Relaxed structures from a DFT study of the ligand transfer F* + Al(C2H5)3 → C2H5* + AlF(C2H5)2, which hands C2H5 to a top Ga atom (originally bonded to 3 F and 2 O) on fluorinated β-Ga2O3(010), with 11.6 F per nm²

They can include metastable forms and reference structures, such as a clean host or a free molecule. Learned potentials proposed many of the starting structures, and made any amorphous part.

A slab (AlC6F32Ga48H15O56), relaxed in r2SCAN+rVV10 with the first 48 atoms held:
158
Lattice="11.595 0 0 -2.9132 11.8541 0 0 0 27.5" pbc="T T F"
F 0.421 1.846 6.002
F 6.207 1.847 6.006
F 2.45 10.017 6.001
F 8.243 10.016 6
F 1.438 5.93 6.186
F 7.235 5.929 6.186
F 4.337 5.929 6.371
F 10.134 5.93 6.371
Ga 0.072 5.023 7.224
Ga 5.868 5.022 7.224
Ga 2.802 6.839 7.224
Ga 8.6 6.838 7.224
F 1.545 0.019 7.572
F 7.342 0.02 7.572
Ga 1.18 1.976 7.566
Ga 6.975 1.976 7.567
O 1.456 3.825 7.609
F 4.438 3.794 7.647
O 7.253 3.825 7.608
F 10.237 3.793 7.646
O 1.418 8.035 7.608
O 7.216 8.034 7.609
F -1.565 8.067 7.646
F 4.232 8.066 7.645
Ga 1.692 9.885 7.566
Ga 7.489 9.884 7.566
F 1.327 11.842 7.574
F 7.126 11.844 7.573
O 0.003 5.939 8.832
O 2.871 5.923 8.832
O 5.801 5.938 8.832
O 8.669 5.922 8.832
O 2.711 2.022 8.922
O 8.508 2.022 8.923
Ga 2.882 4.02 8.894
Ga 8.68 4.019 8.893
Ga -0.009 7.841 8.893
Ga 5.79 7.84 8.894
O 0.161 9.838 8.921
O 5.959 9.839 8.92
Ga 4.268 1.071 9.055
Ga 10.066 1.071 9.054
O 0.104 1.823 9.086
O 5.9 1.823 9.087
O 2.77 10.037 9.085
O 8.567 10.038 9.085
Ga -1.396 10.79 9.053
Ga 4.402 10.79 9.053
Ga -0.047 4.858 10.334
Ga 5.757 4.852 10.327
Ga 2.915 7.008 10.326
Ga 8.714 7.012 10.315
O 4.147 3.976 10.383
O 9.947 3.968 10.394
O -1.275 7.896 10.381
O 4.516 7.897 10.378
O 1.529 3.856 10.471
O 7.33 3.851 10.469
O 1.342 8.013 10.476
O 7.136 8.008 10.464
O 4.26 0.066 10.596
O 10.067 0.053 10.578
Ga 1.341 1.865 10.562
Ga 7.133 1.865 10.565
Ga 1.535 10.012 10.564
Ga 7.327 9.996 10.553
O -1.395 11.805 10.578
O 4.415 11.805 10.575
Ga 2.962 4.077 11.9
Ga 8.766 4.071 11.92
O 0.036 5.865 11.89
O 5.843 5.872 11.873
O 2.812 5.997 11.874
O 8.631 5.997 11.859
Ga -0.088 7.788 11.898
Ga 5.693 7.787 11.897
O 2.777 2.079 11.981
O 8.577 2.073 11.99
O 0.099 9.788 11.992
O 5.891 9.785 11.979
Ga 10.153 1.087 12.105
O 5.967 1.928 12.081
O 0.167 1.96 12.088
O 2.706 9.923 12.09
O 8.507 9.884 12.069
Ga -1.485 10.769 12.099
Ga 4.319 10.786 12.108
Ga 4.349 1.076 12.161
O 4.193 4.087 13.385
Ga 0.001 4.827 13.416
Ga 5.821 4.844 13.398
Ga 2.842 7.012 13.407
Ga 8.65 7.053 13.354
O -1.318 7.821 13.385
O 4.458 7.805 13.381
O 1.577 3.904 13.52
O 7.377 3.899 13.462
O 9.961 4.081 13.456
O 1.29 7.975 13.534
O 7.07 7.954 13.495
Ga 7.242 9.981 13.541
O 10.129 0.031 13.606
Ga 1.445 1.865 13.557
Ga 7.216 1.866 13.572
Ga 1.443 10.013 13.566
O -1.47 11.805 13.614
O 4.377 11.81 13.634
O 4.313 0.049 13.686
F 5.748 2.087 14.811
F 8.602 5.973 14.817
F -0.037 2.062 14.897
O 2.793 2.093 14.85
O 8.604 2.114 14.897
Ga 3.069 3.943 14.882
Ga 8.727 3.993 14.926
F 0.106 5.943 14.872
F 2.776 5.92 14.87
F 5.879 5.95 14.865
Ga -0.183 7.894 14.882
Ga 5.596 7.877 14.884
O 5.928 9.728 14.888
F 8.725 9.743 14.852
O 0.115 9.764 14.926
F 2.914 9.814 14.904
Ga 10.026 1.032 15.178
Ga -1.363 10.794 15.17
Ga 4.491 10.78 15.183
Ga 4.22 1.002 15.359
F 7.385 4.157 16.299
F -0.958 7.759 16.442
F 4.67 7.821 16.366
F 3.804 4.104 16.455
F 9.773 4.38 16.46
F 7.276 11.785 16.495
F -1.539 11.769 16.583
F 4.34 11.755 16.598
H 8.149 7.189 16.879
C 4.421 0.401 17.192
H 2.066 11.32 17.204
H 3.409 0.198 17.541
H 6.084 1.74 17.657
H 8.522 1.703 17.732
Al 8.395 4.792 17.673
C 7.914 6.68 17.823
H 6.816 6.693 17.902
C 5.099 1.48 18.041
H 10.159 2.249 18.111
H 4.501 2.389 18.086
C 9.153 2.118 18.522
H 9.608 7.54 18.893
C 8.523 7.473 18.987
H 8.138 8.495 19.032
H 5.229 1.106 19.059
C 8.589 3.442 19.06
H 9.23 1.344 19.289
H 7.61 3.266 19.523
H 9.221 3.817 19.873
H 8.303 7.004 19.949

A slab (AlC6F32Ga48H15O56), relaxed in r2SCAN+rVV10 with the first 48 atoms held:
158
Lattice="11.595 0 0 -2.9132 11.8541 0 0 0 27.5" pbc="T T F"
F 0.421 1.846 6.002
F 6.207 1.847 6.006
F 2.45 10.017 6.001
F 8.243 10.016 6
F 1.438 5.93 6.186
F 7.235 5.929 6.186
F 4.337 5.929 6.371
F 10.134 5.93 6.371
Ga 0.072 5.023 7.224
Ga 5.868 5.022 7.224
Ga 2.802 6.839 7.224
Ga 8.6 6.838 7.224
F 1.545 0.019 7.572
F 7.342 0.02 7.572
Ga 1.18 1.976 7.566
Ga 6.975 1.976 7.567
O 1.456 3.825 7.609
F 4.438 3.794 7.647
O 7.253 3.825 7.608
F 10.237 3.793 7.646
O 1.418 8.035 7.608
O 7.216 8.034 7.609
F -1.565 8.067 7.646
F 4.232 8.066 7.645
Ga 1.692 9.885 7.566
Ga 7.489 9.884 7.566
F 1.327 11.842 7.574
F 7.126 11.844 7.573
O 0.003 5.939 8.832
O 2.871 5.923 8.832
O 5.801 5.938 8.832
O 8.669 5.922 8.832
O 2.711 2.022 8.922
O 8.508 2.022 8.923
Ga 2.882 4.02 8.894
Ga 8.68 4.019 8.893
Ga -0.009 7.841 8.893
Ga 5.79 7.84 8.894
O 0.161 9.838 8.921
O 5.959 9.839 8.92
Ga 4.268 1.071 9.055
Ga 10.066 1.071 9.054
O 0.104 1.823 9.086
O 5.9 1.823 9.087
O 2.77 10.037 9.085
O 8.567 10.038 9.085
Ga -1.396 10.79 9.053
Ga 4.402 10.79 9.053
Ga -0.047 4.859 10.333
Ga 5.756 4.851 10.326
Ga 2.915 7.009 10.325
Ga 8.712 7.008 10.322
O 4.147 3.975 10.383
O 9.946 3.971 10.393
O -1.277 7.893 10.383
O 4.516 7.897 10.378
O 1.529 3.857 10.47
O 7.33 3.852 10.472
O 1.341 8.011 10.474
O 7.135 8.006 10.466
O 4.262 0.064 10.594
O 10.066 0.054 10.579
Ga 1.341 1.866 10.56
Ga 7.134 1.865 10.567
Ga 1.536 10.009 10.562
Ga 7.328 9.996 10.553
O -1.394 11.806 10.576
O 4.415 11.805 10.576
Ga 2.962 4.078 11.9
Ga 8.766 4.071 11.922
O 0.038 5.865 11.891
O 5.843 5.871 11.873
O 2.814 5.997 11.873
O 8.627 5.996 11.87
Ga -0.091 7.785 11.899
Ga 5.695 7.785 11.895
O 2.777 2.08 11.976
O 8.577 2.076 11.991
O 0.099 9.782 11.988
O 5.893 9.782 11.982
Ga 10.151 1.086 12.108
O 5.968 1.935 12.085
O 0.166 1.959 12.086
O 2.711 9.916 12.083
O 8.508 9.884 12.068
Ga -1.483 10.766 12.094
Ga 4.32 10.786 12.109
Ga 4.35 1.079 12.153
O 4.194 4.085 13.385
O 9.958 4.088 13.448
Ga 0.002 4.825 13.417
Ga 5.818 4.847 13.401
Ga 2.843 7.009 13.406
Ga 8.653 7.038 13.378
O -1.317 7.814 13.394
O 4.462 7.799 13.381
O 1.579 3.904 13.519
O 7.373 3.904 13.489
O 7.074 7.949 13.504
O 1.294 7.977 13.53
Ga 7.243 9.976 13.54
O 10.141 0.027 13.612
Ga 1.447 1.864 13.552
Ga 7.211 1.868 13.581
Ga 1.449 10.011 13.558
O -1.463 11.804 13.604
O 4.382 11.811 13.632
O 4.319 0.044 13.668
O 2.795 2.087 14.843
F 5.741 2.07 14.83
F 8.72 9.74 14.85
F -0.031 2.058 14.888
O 8.604 2.114 14.886
Ga 3.069 3.937 14.882
Ga 8.744 3.991 14.937
F 0.124 5.948 14.864
F 2.786 5.92 14.87
F 5.893 5.945 14.875
F 8.611 5.973 14.859
Ga -0.167 7.896 14.881
Ga 5.595 7.878 14.881
O 5.927 9.734 14.892
O 0.117 9.771 14.919
F 2.923 9.804 14.887
Ga 10.032 1.038 15.171
Ga -1.362 10.794 15.159
Ga 4.491 10.789 15.189
Ga 4.211 0.977 15.345
F 9.974 4.279 16.357
F 4.703 7.815 16.381
F 3.797 4.095 16.457
F 7.579 4.125 16.458
F -0.893 7.766 16.461
F -1.668 11.77 16.549
F 10.059 0.04 16.576
F 4.25 11.765 16.589
C 4.313 0.294 17.153
H 8.455 7.066 17.181
H 2.013 11.249 17.164
H 3.296 0.023 17.435
H 5.86 1.707 17.756
Al 8.774 4.615 17.76
C 4.874 1.376 18.078
H 4.22 2.247 18.12
C 8.358 6.486 18.105
H 8.319 1.469 18.192
H 7.286 6.509 18.352
H 10.28 2.978 18.89
H -1.375 7.21 18.983
H 4.975 0.975 19.089
C 9.235 3.257 19.081
C 8.377 1.985 19.152
C 9.156 7.169 19.224
H 8.826 8.197 19.395
H 7.354 2.216 19.455
H 8.773 1.267 19.874
H 9.253 3.739 20.066
H 9.055 6.637 20.172

A slab (C2F31Ga48H5O56), relaxed in r2SCAN+rVV10 with the first 48 atoms held:
142
Lattice="11.595 0 0 -2.9132 11.8541 0 0 0 27.5" pbc="T T F"
F 0.421 1.846 6.002
F 6.207 1.847 6.006
F 2.45 10.017 6.001
F 8.243 10.016 6
F 1.438 5.93 6.186
F 7.235 5.929 6.186
F 4.337 5.929 6.371
F 10.134 5.93 6.371
Ga 0.072 5.023 7.224
Ga 5.868 5.022 7.224
Ga 2.802 6.839 7.224
Ga 8.6 6.838 7.224
F 1.545 0.019 7.572
F 7.342 0.02 7.572
Ga 1.18 1.976 7.566
Ga 6.975 1.976 7.567
O 1.456 3.825 7.609
F 4.438 3.794 7.647
O 7.253 3.825 7.608
F 10.237 3.793 7.646
O 1.418 8.035 7.608
O 7.216 8.034 7.609
F -1.565 8.067 7.646
F 4.232 8.066 7.645
Ga 1.692 9.885 7.566
Ga 7.489 9.884 7.566
F 1.327 11.842 7.574
F 7.126 11.844 7.573
O 0.003 5.939 8.832
O 2.871 5.923 8.832
O 5.801 5.938 8.832
O 8.669 5.922 8.832
O 2.711 2.022 8.922
O 8.508 2.022 8.923
Ga 2.882 4.02 8.894
Ga 8.68 4.019 8.893
Ga -0.009 7.841 8.893
Ga 5.79 7.84 8.894
O 0.161 9.838 8.921
O 5.959 9.839 8.92
Ga 4.268 1.071 9.055
Ga 10.066 1.071 9.054
O 0.104 1.823 9.086
O 5.9 1.823 9.087
O 2.77 10.037 9.085
O 8.567 10.038 9.085
Ga -1.396 10.79 9.053
Ga 4.402 10.79 9.053
Ga -0.041 4.856 10.328
Ga 5.755 4.852 10.326
Ga 2.914 7.009 10.327
Ga 8.714 7.006 10.326
O 4.15 3.973 10.379
O 9.952 3.969 10.38
O -1.278 7.895 10.38
O 4.518 7.894 10.379
O 1.532 3.854 10.47
O 7.33 3.851 10.472
O 1.341 8.015 10.474
O 7.138 8.007 10.468
O 4.267 0.066 10.598
O 10.063 0.055 10.581
Ga 1.344 1.863 10.561
Ga 7.133 1.861 10.565
Ga 1.535 10.01 10.565
Ga 7.328 9.997 10.555
O -1.39 11.803 10.576
O 4.412 11.803 10.578
Ga 2.971 4.072 11.899
Ga 8.774 4.069 11.899
O 0.05 5.875 11.876
O 5.854 5.868 11.873
O 2.817 5.994 11.873
O 8.63 5.99 11.874
Ga -0.095 7.792 11.898
Ga 5.699 7.783 11.896
O 2.782 2.076 11.979
O 8.576 2.078 11.989
O 0.096 9.784 11.993
O 5.892 9.779 11.983
Ga 10.153 1.085 12.114
O 0.173 1.948 12.085
O 5.967 1.944 12.084
O 2.705 9.913 12.089
O 8.503 9.896 12.073
Ga -1.485 10.771 12.101
Ga 4.318 10.778 12.108
Ga 4.352 1.076 12.164
O 4.213 4.084 13.373
O 10.014 4.066 13.381
Ga 0.042 4.844 13.399
Ga 5.84 4.844 13.401
Ga 2.838 7.006 13.407
Ga 8.646 7.014 13.399
O -1.329 7.802 13.386
O 4.46 7.79 13.379
O 1.6 3.905 13.509
O 7.404 3.913 13.522
O 7.075 7.942 13.51
O 1.285 7.967 13.536
Ga 7.243 9.986 13.546
O 10.12 0.038 13.624
Ga 1.445 1.862 13.559
Ga 7.207 1.866 13.575
Ga 1.445 10.01 13.568
O -1.463 11.802 13.617
O 4.365 11.807 13.626
O 4.317 0.047 13.686
F 5.739 2.091 14.82
F -0.046 2.065 14.871
O 2.793 2.093 14.854
O 8.568 2.106 14.89
Ga 3.097 3.935 14.875
Ga 8.883 3.966 14.878
F 0.094 5.939 14.872
F 2.777 5.908 14.869
F 5.898 5.935 14.883
F 8.591 5.927 14.876
Ga -0.196 7.893 14.885
Ga 5.591 7.875 14.876
O 5.923 9.729 14.886
O 0.117 9.761 14.924
F 2.92 9.803 14.899
F 8.716 9.753 14.854
Ga 10.012 1.052 15.196
Ga -1.362 10.788 15.174
Ga 4.488 10.787 15.181
Ga 4.215 0.994 15.366
F 3.914 4.088 16.407
F 9.728 4.059 16.4
F -1.05 7.795 16.401
F 4.693 7.807 16.37
F 10.153 0.013 16.56
F -1.561 11.777 16.573
F 4.328 11.771 16.586
C 4.399 0.365 17.191
H 2.051 11.289 17.194
H 3.384 0.151 17.525
H 6.054 1.693 17.71
C 5.057 1.435 18.065
H 4.461 2.346 18.105
H 5.16 1.052 19.083
